amorphous ternary oxide containing gallium and zinc in a mole ratio of 1 to 2, O vacancy holding one H (charge 0; as H on metal; the missing O was bonded to 1 Ga and 3 Zn; nearest metals Zn at 1.7 Å, Zn at 2.0 Å, Zn at 2.1 Å, Ga at 2.2 Å and Zn at 3.3 Å); HSE06 on r2SCAN geometries (remark: not checked against measurements; a learned potential made the glass; this form is never the stable one in HSE06); overall ESR hyperfine broadening from In, Ga and H nuclei (standard deviation σ) 23.6 mT; rms width of the whole ESR spectrum from In, Ga and H hyperfine coupling with the dominant nucleus omitted 2.4 mT; spin-density participation ratio normalised to a cell of about 160 atoms 0.068
amorphous ternary oxide containing indium and gallium in a mole ratio of 1 to 5, O vacancy holding one H (charge 0; as H on metal; the missing O was bonded to 3 Ga; nearest metals Ga at 1.9 Å, Ga at 1.9 Å, Ga at 2.5 Å, Ga at 3.3 Å and Ga at 3.5 Å); HSE06 on r2SCAN geometries (remark: not checked against measurements; a learned potential made the glass; this form is never the stable one in HSE06); overall ESR hyperfine broadening from In, Ga and H nuclei (standard deviation σ) 96.6 mT; rms width of the whole ESR spectrum from In, Ga and H hyperfine coupling with the dominant nucleus omitted 11.5 mT; spin-density participation ratio normalised to a cell of about 180 atoms 0.030
non-crystalline InGaZnO4, O vacancy holding one H (charge 0; as H on metal; the missing O was bonded to 1 Ga and 2 Zn; nearest metals Zn at 1.8 Å, Ga at 1.9 Å, Zn at 2.0 Å, Zn at 2.7 Å and Zn at 3.3 Å); LAK on r2SCAN geometries (remark: not checked against measurements; a learned potential made the glass; it may ionize in a larger cell; this form is never the stable one in HSE06); overall ESR hyperfine broadening from In, Ga and H nuclei (standard deviation σ) 103.3 mT; rms width of the whole ESR spectrum from In, Ga and H hyperfine coupling with the dominant nucleus omitted 7.1 mT; spin-density participation ratio normalised to a cell of about 170 atoms 0.034
amorphous 2:3:1 indium-gallium-zinc oxide, O vacancy holding one H (charge 0; as H on metal; the missing O was bonded to 1 In and 2 Ga; nearest metals Ga at 1.8 Å, Ga at 2.0 Å, In at 2.5 Å, In at 2.6 Å and Ga at 3.5 Å); r²SCAN (remark: not checked against measurements; a learned potential made the glass; it may ionize in a larger cell; this form is never the stable one in HSE06); overall ESR hyperfine broadening from In, Ga and H nuclei (standard deviation σ) 510.9 mT; rms width of the whole ESR spectrum from In, Ga and H hyperfine coupling with the dominant nucleus omitted 60.4 mT; spin-density participation ratio normalised to a cell of about 170 atoms 0.058